Σ73 (830)[001] symmetric tilt grain boundary in fcc Cu by RPBE (remark: not checked against measurements) => separation energy 1.92 J m-2
Σ37 (743)[-111] symmetric tilt grain boundary in bcc W by DFT (r2SCAN) (remark: not checked against measurements; may depend on the cell's size) => separation energy 5.57 J m-2
bcc Mo(001)/O/bcc Mo(001) junction with 15.1 O atoms per nm², stacking from bottom to top, close-packed rows parallel by DFT (PBEsol) (remark: the same calculation in r2SCAN missed its lab check; an idealized interface; a lower structure may exist) => interface-stack work of separation, weakest plane 2.64 J m-2